DFT results

Compound & Symmetry & Case & Method & Remark & Result \\
\hline
diffusion of the As interstitial or interstitialcy along the Σ5 (210)[001] symmetric tilt grain boundary in diamond-cubic Si & - & charge 0 & DFT-r2SCAN & not checked against measurements & migration energy along [001] 0.92 eV; migration energy along [1$\bar{2}$0] 1.69 eV; excess migration barrier over bulk for the easiest direction 0.76 eV; migration barrier in the easiest direction minus the bulk's, plus the segregation energy -1.01 eV \\
N-site-doped GaN (P63mc, [Ge]/([Ge]+[N]) = 2.78%, N_Ge = 1.2×10²¹ cm⁻³) & - & periodic array of neutral dopants, at the undoped r2SCAN lattice, no spin-orbit coupling & DFT-r2SCAN & not checked against measurements; the valence band edge is ill-defined & calculated mean energy of the second-lowest majority-spin impurity band in the gap (above the valence band edge) 0.81 eV; calculated bottom of the second-lowest majority-spin impurity band in the gap (above the valence band edge) 0.69 eV; calculated top of the second-lowest majority-spin impurity band in the gap (above the valence band edge) 1.06 eV; filling of the second-lowest majority-spin impurity band in the gap 100 %; share on Ge of the second-lowest majority-spin impurity band in the gap 28 %; contribution from atoms neighbouring the Ge impurity to the second-lowest-lying majority-spin defect band in the gap 23 % \\
single H2O inserted into amorphous In-Ga-Zn oxide (1:1:2 cation ratio) as an intact molecule or an OH pair & - & at a site beside a void where it rests at charge 0 as two hydroxyls, with O bonded to Ga at 1.89 Å, Zn at 2.05 Å, and O bonded to Ga at 1.91 Å, In at 2.11 Å & DD-PBE0 & a learned potential made the glass; not checked against measurements, and a related check on crystals missed; one site in one model; includes a lasting rearrangement of the glass & reaction energy for dissociation of the molecule into two hydroxyls -0.26 eV \\
Cu(hfac)(vtms) adsorbed on Al-terminated θ-CuAl2(001) & - & hfac: hexafluoroacetylacetonate, vtms: vinyltrimethylsilane, SiC5H12 & RPBE//rev-vdW-DF2 & the same calculation in rev-vdW-DF2 missed its lab check & energy of adsorption (negative = exothermic) -1.24 eV; formation energy (against Cu(s), CH4(g), SiH4(g), H2O(g), HF(g) and H2(g)) 13.89 eV \\
tantalum(III) nitride (TaN) & P$\bar{6}$m2 & tungsten diffusion via vacancies, on Ta's site, paired with a vacancy of Ta & RPBE on r2SCAN geometries & not checked against measurements; activation energies built on it missed their lab check & migration energy along [001] 3.67 eV; upper bound on the 3D migration barrier 3.84 eV; energy of the highest solute–vacancy exchange transition state above the lowest-energy solute–vacancy pair 1.82 eV \\
CH$_{3}$ on Rh(211) & - & 1.07 nm² cell & r2SCAN+rVV10//rev-vdW-DF2 & the slab's lower magnetic state isn't used & ΔE$_{ads}$ per adsorbate (mean, 10.3 nm^-2, negative = exothermic) -1.79 eV \\
3C-carborundum & - & silicon-site yttrium (YSi), charge -1, no free-carrier scattering, 1e20 defects/cm³ & HSE06 (partly with r2SCAN force constants) + T-matrix and Boltzmann transport & the same calculation in r2SCAN missed its lab check on dopants that give free carriers; may not be converged in the phonon mesh; from a small supercell, whose images affect the defect strongly & κ$_{L}$ (300 K, defect mass perturbation only) 246 W/mK \\
hydroxylated m-HfO$_{2}$($\bar{1}$11) with terminal and bridging OH coverages of 2.3 and 2.3 nm⁻² & - & Hf atom (in Br3Hf; bonded to 3 Br, and to 3 O of the surface) of the adsorbed product of the step O-H* + HfBr4 → O-HfBr3* + HBr, coverage 0.76 per nm² & r2SCAN ΔSCF on r2SCAN+rVV10 geometries & its lab check passed, but had no case like this; its calibration, in a metal, may not carry over; the product may have lower forms; less sure for a transition metal in a compound & Hf 4f7/2 core-level binding energy (CLBE, from the surface's pre-adsorption vacuum level, aligned to one measured peak) 21.84 eV \\
tetragonal (P42/nmc) Hf0.5Zr0.5O2 with Y on 6.25% of the cation sites and compensating vacancies on 1.56% of the O sites & - & clamped to the polar phase's (001) plane at -2% biaxial strain, in its own lowest orientation, one quasi-random Hf15Zr15Y2O63 cell & r2SCAN+rVV10 & this method missed its lab check & energy relative to the polar orthorhombic Pca2_1 film 9.7 meV per formula unit \\
hydrogen interstitial defect in a-In-Zn-O, In/Zn = 2/1 & - & 168-atom sample no. 8 & HISS + transition-state theory with r2SCAN prefactors & a learned potential made the glass; the activation energy is too high, to judge by measurements; the highest saddle's energy is only estimated; corrected for the glass's own relaxation & activation energy of diffusion for the defect in the +1 charge state, 100–400 °C 1.38 eV; log10 D$_{0}$ (cm²/s), q = +1, 100–400 °C -0.6 \\
gas-phase dissociative electron attachment e⁻ + BH(NMe2) → BH + NMe2⁻ & - & - & PBE0-D3(BJ)//ωB97X-D3(BJ) & not checked against measurements & thermochemical onset at 0 K 4.50 eV \\
nitrided SiO$_{2}$/4H-SiC (polar faces) & - & O atom (bonded to 2 Si at 1.63 to 1.64 Å with an angle of 155°; 2.6 Å from the defect's centre; 5.4 Å into the amorphous SiO2 from the interface at the Si face (0001) of 4H-SiC) at an O vacancy (charge 0; 4.6 Å into the amorphous SiO2 from the interface at the Si face (0001) of 4H-SiC) in a stack & r2SCAN ΔSCF on HSE06 geometries & atoms' shifts narrowly missed their lab check; one small model of the interface & oxygen 1s binding energy minus its average over the interior of the amorphous SiO$_{2}$ lacking the defect -0.27 eV \\
HCHO adsorbed on Si0.5Ge0.5(100)-(2×1), with one H on each dimer atom & - & coverage 0.82 per nm², intact & RPBE-D3//r2SCAN+rVV10 & not checked against measurements; one random arrangement of the alloy; at best metastable, as a reacted form is lower in r2SCAN+rVV10 & adsorption energy, defined as E(adsorbate/surface) − E(surface) − E(free adsorbate) -0.21 eV \\
amorphous In-Ga oxide (In:Ga = 3:1) & - & O atom (bonded to 2 In and 1 Ga; 3.16 Å from the defect) at an O vacancy (charge 0; the missing O was bonded to 4 In; nearest metals In at 1.8 Å, In at 2.2 Å, In at 2.3 Å, In at 2.4 Å and Ga at 3.6 Å) & LAK on r2SCAN geometries & such values missed their lab check; a learned potential made the glass & NQCC C_Q for ¹⁷O 5.10 MHz \\
HfCp(NMe2)3 adsorbed on amorphous SiO2 with 2.1 OSiMe3 and 2.1 OH per nm² & - & coverage 0.69 per nm², intact & r2SCAN+rVV10 & one small patch, and a learned potential made the glass; the surface is metastable, as it has a lower form & Bader net charge on the adsorbed molecule or its fragments 0.01 e; adsorption-induced vacuum level shift 0.06 eV \\
amorphous In-Ga-Zn oxide (In:Ga:Zn = 3:2:1) & - & Zn atom (bonded to 4 O; 3.43 Å from the defect) at an O vacancy holding two H (charge +2; as one H on metal and a hydroxyl; the missing O was bonded to 2 In, 1 Ga and 1 Zn; nearest metals Ga at 1.9 Å, Zn at 2.4 Å, In at 2.7 Å, In at 3.0 Å and In at 3.7 Å) & DFT-r2SCAN & not checked against measurements; a learned potential made the glass; without the cell's charged background, about 0.2 eV higher per unit of positive charge; with the core hole its sign may differ & Zn 1s XPS binding energy shift (initial-state approximation) referenced to the mean of all Zn sites in the defect-free film 0.05 eV; ΔE$_{B}$(Zn 1s, initial state) with respect to the same site in the defect-free cell -0.05 eV \\
AlN (wurtzite), Lu content 16.7% of cation sites & - & stress-free, one quasi-random Al40Lu8N48 cell & DFT (LDA) & - & c-axis longitudinal acoustic velocity with piezoelectric stiffening 8.02 km s⁻¹ \\
NBr + H⁻ channel of DEA to gaseous NHBr & - & - & B2GP-PLYP-D3(BJ)//ωB97X-D3(BJ) & not checked against measurements & thermochemical onset at 0 K 2.83 eV \\
amorphous Ga$_{2}$O$_{3}$ with an O vacancy & - & mean over O sites bonded to 3 Ga & DFT-r2SCAN & a learned potential made the glass; not checked against measurements & ΔE$_{site}$ relative to the average oxygen site (charge +2) 0.04 eV \\
Ge in place of one Rh atom 0.2 Å below the Al/Rh-terminated RhAl(110) surface & - & - & RPBE on rescaled rev-vdW-DF2 geometries & the same calculation in rev-vdW-DF2 missed its lab check on pure metals & substitution energy E$_{sub}$ (Ge on the Rh site, elemental solid reference states) 1.50 eV; ΔE$_{seg}$ (this site minus the equivalent site at 4.3 Å depth) -2.09 eV \\
gaseous bis(hexafluoroacetylacetonato)palladium (Pd(hfac)2) & - & C atom (bonded to H and 2 C; one of 2 alike), isolated molecule & r2SCAN ΔSCF on r2SCAN+rVV10 geometries & its lab check passed, but lacked some of these elements & carbon 1s ionisation energy referred to the vacuum level and calibrated against one measured line 291.29 eV; C 1s CLS relative to C coordinated to 4 H in an isolated CH$_{4}$ molecule 0.45 eV; initial-state contribution to the C 1s core-level shift relative to C bonded to 4 H in gas-phase CH$_{4}$ 2.05 eV; screening contribution to the C 1s binding energy shift with respect to C bound to 4 H atoms in gaseous CH$_{4}$ -1.60 eV \\
(110) face of bare molybdenum & - & ordered monolayer of the carboxylic acid C13H26O2 (R-COOH → RCOO* + ½ H2, R = dodecyl), 3.58 molecules per nm², 1 per cell & rev-vdW-DF2 & not checked against measurements; a carboxylate has bent over, and binds through its carbon too & reaction energy per molecule relative to the uncoated surface and gas-phase molecules (negative = favorable) -3.33 eV; monolayer formation energy per unit area from the uncoated surface and the gas (negative if favourable) -11.9 eV/nm² \\
gallium monophosphide (GaP) & F$\bar{4}$3m & Mn on Ga's site at the intrinsic stacking fault on (111), charge -1, relative to its site in the bulk on the polar fault's lower-energy side & PBEsol on rescaled r2SCAN geometries (VASP) & not checked against measurements; uncertain by about 0.005 eV from the potential step across the fault & E$_{site}$ at d = 0.4 Å from the fault center (cation-face side, hexagonal layer) -0.012 eV; site energy at 2.8 Å from the fault center toward the anion face (hexagonal stacking) -0.016 eV \\
Al$_{0.75}$Sc$_{0.25}$N (wurtzite), B content 12.5% of cation sites & - & stress-free, one quasi-random Al30Sc12B6N48 cell, single domain & DFT-HSE06 & not checked against measurements & piezoelectric constant e$_{33}$ 2.80 C m⁻²; piezoelectric constant e$_{31}$ -0.64 C m⁻²; piezoelectric constant e$_{15}$ -0.21 C m⁻²; e$_{31}$,f -2.21 C m⁻² \\